WMoSe2Te2 [No. 187]; optB88-vdW; frequency of the lowest Γ-point optical mode (negative values denote imaginary frequencies) 18.92 1/cm
Zr3TiGaAl3 [Pm]; PW91; calculated E_gap 0.00 eV
ScInGa2O6 [No. 146]; PBE; electron band mass 0.29 m₀
PbSrTi2O6 [Fm-3m], +2% uniaxial strain along [001]; PBEsol; calculated E_gap 1.83 eV; vs experiment: Pb0.5Sr0.5TiO3 (alloy): optical gap = 3.55 eV (film)
VMoSi4 [No. 22]; MACE-MPA-0 (machine-learned potential); volume 13.0 Å^3/atom
MnFeNi6 [No. 123]; SCAN; N(E) within ~0.2 eV of EF 0.441 states/eV per atom; DOS spin polarization near EF -30.68 %; maximum local spin moment 3.612 μB
Sn4GeSi7 [No. 6], (001) in-plane biaxial strain of -2%; PBEsol; longest Ge–neighbour distance in the first coordination sphere 2.614 angstrom; perpendicular strain ε⊥ along the (001) normal 0.929 %
PrVP [No. 62]; PBE; E_form -0.77 eV atom⁻¹
KLuS2 [No. 166], at 0.5 GPa; PBE; calculated smallest direct gap 3.152 eV
Hf2SSe3 [No. 164], P-3m1 chemical order, 25% hetero-pairs; LDA (remark: doubtful: it includes the strain energy of another functional's geometry); E_form -1.43 eV atom⁻¹
cubic MoC; r2SCAN; N(E) within ~0.2 eV of EF 0.616 states/eV per atom; mean Fermi velocity ⟨vF⟩ 6.118 10⁵ m/s
RhPtPb4 [Cmme], +1% uniaxial strain along [100]; MACE-MPA-0 (machine-learned potential); strain-induced change in total energy 0.588 meV atom⁻¹; tension-positive uniaxial stress 0.788 GPa